DFT results

Pt4Cd (R-3m, no. 166) was studied in GGA-PBEsol (remark: without LO-TO splitting), where its highest Γ-point phonon frequency equals 187 cm^-1. Within PET-MAD-S 1.6 (machine-learned potential), SrCu2 (Fd-3m) (remark: without LO-TO splitting) is found to have a highest Γ-point phonon frequency of 144 cm^-1.